| crystal | symmetry | system | functional | remark | result |
|---|---|---|---|---|---|
| amorphous In-Ga-Zn oxide (In:Ga:Zn = 1:1:4) | - | O vacancy holding one H (charge 0; as H on metal; the missing O was bonded to 1 Ga and 2 Zn; nearest metals Ga at 1.8 Å, Zn at 1.9 Å, Zn at 2.1 Å, Zn at 3.2 Å and Zn at 3.2 Å) | LAK on r2SCAN geometries | not checked against measurements; a learned potential made the glass; this form is never the stable one in HSE06 | rms width of the whole ESR spectrum from In, Ga and H hyperfine coupling 80.6 mT; standard deviation of the full EPR spectrum due to In, Ga and H hyperfine splittings excluding the largest-contributing nucleus 7.6 mT; spin delocalization (participation ratio, fraction of the ~160-atom cell) 0.043 |
| SiO2 on Si(001) | - | Si dangling bond (backed by three Si, a model of the Pb1 centre) near the interface, 0.6 Å into the Si from interface 2, total charge 0, reaction: Si• + H2 → Si-H + H | LC-ωPBE | one path at one site in one model; the same calculation in HSE06 missed its lab check | forward activation energy 0.99 eV |
| hydroxylated monoclinic HfO2(-111), with 2.3 terminal OH and 2.3 bridging OH per nm² | - | reaction O-H* + O-Hf(OMe)3* → (O)2Hf(OMe)2* + MeOH (later ligand exchange; following O-H* + Hf(OMe)4 → O-Hf(OMe)3* + MeOH; the grafted Hf is bonded to two O of the surface), 1.31 nm² cell | r2SCAN+rVV10 | - | q$_{B}$(reacting H, TS) 0.65 e; q$_{B}$(reacting Hf, TS) 2.58 e |
| gas-phase dissociation Ru(allyl)(cod)⁺ → Ru(cod) + allyl⁺ | - | cod: 1,5-cyclooctadiene | ωB97M-V//ωB97X-D3(BJ) | not checked against measurements | D(0 K) 4.62 eV |
| TiN | Fm-3m | Ni on N's site | PBEsol on r2SCAN geometries | not checked against measurements | solution energy of Ni relative to bulk Ni and N$_{2}$ 5.38 eV |
| a-Al$_{2}$O$_{3}$ on a-In$_{3}$GaZn$_{2}$O$_{8}$ | - | In atom (bonded to 4 O at 2.14 to 2.29 Å and 1 Zn at 2.60 Å; 2.2 Å from the defect's centre; 4.6 Å into the amorphous In3GaZn2O8 from the interface) at an O vacancy (charge 0; 2.8 Å into the amorphous In3GaZn2O8 from the interface) in a stack | r2SCAN ΔSCF on HSE06 geometries | atoms' shifts narrowly missed their lab check; one small model of the interface; includes a wider rearrangement of the stack | In 3d core-level shift with respect to the mean binding energy in the interior of a-In$_{3}$GaZn$_{2}$O$_{8}$ without the defect -0.70 eV |
| gaseous RhH2F⁺ | - | quartet, rearranged, cation of: fluorodihydridorhodium | PBE0-D3(BJ)//ωB97X-D3(BJ) | a ground state's spin is unsure | electronic energy difference E(doublet) − E(quartet) 0.17 eV |
| the aqueous cleavage of the Si-N bond of Si(NH2)3-NHSiH3 (a cluster model of silicon nitride) by HF with H3PO4 | - | 3 further explicit waters, etchant at 1 mol/L, its parts already together, associative path | LC-ωPBE-D3(BJ)/SMD//B3LYP-D4 | this method missed its lab check | Gibbs free energy of the reactant complex relative to the separated reactants at 25 °C -21.0 kJ/mol; G(first intermediate, adduct) − G(separated reactants) at 25 °C -85.6 kJ/mol; relative Gibbs energy of the adduct INT2 (25 °C, separated reactants as zero) -80.7 kJ/mol; ΔG‡ for Si-O bond formation via TS3 measured from the separated reactants at 25 °C -57.5 kJ/mol; ΔG(separated reactants → adduct IM3) at 25 °C -101.4 kJ/mol; G(INT4, adduct) − G(separated reactants) at 25 °C -134.6 kJ/mol |
| a-Ta$_{2}$O$_{5}$ with a surface OH coverage of 4.7 per nm² | - | tricarbonyl(1,3-cyclohexadiene)ruthenium adsorbed, in-plane cell area 1.27 nm², pressure of the gas 10 Pa | transition-state theory on optB88-vdW//r2SCAN+rVV10 | not checked against measurements; one patch of a glass that a learned potential made; the slab has a lower form | log10(equilibrium coverage) of the molecularly adsorbed species at 250 °C, as a fraction of sites and with reactions neglected -3.2 |
| a 5-atom Ta cluster on bare TaC(100) | - | lowest flat-lying form | r2SCAN+rVV10 | - | minimum intra-cluster Ta-Ta bond length 2.61 Å; shortest interatomic distance to C in the surface 2.01 Å; cluster net charge from Bader analysis 1.58 e; Σm_Hirshfeld over the cluster atoms (spin only) 2.1 μB; E$_{adh}$ (vs. isolated cluster at its as-adsorbed geometry, positive if bound) 19.94 eV |
| reaction cyclo[CH2CHCHCHCHCH]* → C6H6* + H* on Rh(111) precovered with 7.9 CO per nm² | - | lateral cell area: 1.01 nm² | rev-vdW-DF2 | this method missed its lab check on clean surfaces' barriers | E$_{TS}$ − E$_{IS}$, with the adsorbed reactant as initial state 0.33 eV; E$_{a}$ of the reverse step, with the products adsorbed apart as the reference 0.94 eV; transition-state destabilization relative to the clean surface, both energies referenced to the gas (positive = less stable) 0.77 eV |
| second transition state in the aqueous cleavage of the Ge-H bond of Ge(GeH3)F2-H (a cluster model of germanium) by HF | - | 3 further explicit waters, etchant at 1 mol/L, associative path; at this point: Ge-H breaks and H transfer | ωB97M-V/SMD//B3LYP-D4 | - | Wiberg index of the scissile Ge–H bond to the leaving group 0.33; IAO partial charge of the central Ge 1.36 e; IAO charge on the leaving H -0.22 e |
| Hf(MeCp)2Me(OMe) adsorbed on amorphous Si2N2O with 1.7 NH2, 3.4 OH and 3.4 NH per nm² | - | molecular adsorbate, areal density 0.85 nm⁻² | r2SCAN+rVV10 | not checked against measurements; one small patch, and a learned potential made the glass; the surface is metastable, as it has a lower form | adsorption energy (negative if bound) -1.10 eV |
| hydroxylated monoclinic ZrO$_{2}$ (-111) surface with a bridging OH density of 4.5 nm⁻² | - | HfCl4 adsorbed on a full inhibitor layer of (dimethylamino)trimethylsilane (bound by SiMe3(NMe2) + H* → SiC3H9* + C2H7N; 3.0 per nm²), less one molecule per cell,, in-plane cell area 1.33 nm², pressure of the gas 10 Pa | transition-state theory on r2SCAN+rVV10 | not checked against measurements; with estimated vibrations | log10(equilibrium coverage) of the molecularly adsorbed species at 250 °C, as a fraction of sites and with reactions neglected 0.0 |
| gas-phase dissociative ionization e⁻ + Si(nPr)F3 → Si(nPr)F2⁺ + F + 2 e⁻ | - | - | r2SCAN-D4//ωB97X-D3(BJ) | not checked against measurements | minimum energy thermochemically required for the reaction at 0 K 14.11 eV |
| clean (010)-oriented NiSi surface (Pnma convention, b shorter than a and c) | - | surface Si atom (bonded to 4 Ni and Si, and to O of the adsorbate; 0.1 Å above the adsorbate-free surface's top heavy atom) beside intact adsorbed CO2, adsorbate coverage of 0.89 per nm² | r2SCAN+rVV10 | the thin slab distorts; the surface is metastable, as it has a lower form | minimum Si–Ni bond length 2.29 Å; maximum Si–Ni bond length 2.44 Å; d(Si–Si) 2.46 Å; silicon–oxygen bond distance to the adsorbate 1.68 Å |